First-principles data

Calculations on Se substituting for Te in MoSTe (P-3m1) (1 in 8) with PW91 (remark: doubtful: it includes the strain energy of another functional's geometry) yield a ΔE_sub of -0.92 eV.

Calculations on boron on a lattice site (B_Si) in silicon (1 of 54 replaced) with r2SCAN yield a ΔE_sub of 0.94 eV.

With PBEsol, we obtain for a substitutional silicon impurity at the aluminum site (Si_Al) in cesium aluminate (I4_1/amd) (1-in-8 doping, with -1% equibiaxial strain parallel to (001)) (remark: doubtful) a total spin moment ms of the cell of 0.178 μ_B and a maximum spin magnetic moment on a single atom of 0.004 μ_B.

Calculations on the (110) surface of Ti2CN (P4/mmm) (6.4 Å film) with MACE-MPA-0 (machine-learned potential) yield a specific surface energy of 2.03 J/m^2.

With r2SCAN+rVV10, we obtain for a sheet of SnSb2S2Te2 (R3m) (2 layers) (remark: doubtful) a conduction band minimum below the vacuum level of 5.08 eV.

Calculations on a neutral Si vacancy (site 1 of 2) in Ge3Si3N8 (C2) (28-atom cell, from the pure elements) with PBE (remark: doubtful: it includes the strain energy of another functional's geometry) yield an energy of formation of 10.11 eV.

With HSE06@PBE, we obtain for a (11-20)-oriented CdZn3O4 surface (P3m1) (film thickness 4.9 Å) a conduction band minimum below the vacuum level of 4.39 eV.

With LDA, we obtain for a nanosheet of Ga6Te3Se2S (remark: doubtful) a valence band maximum below the vacuum level of 5.40 eV.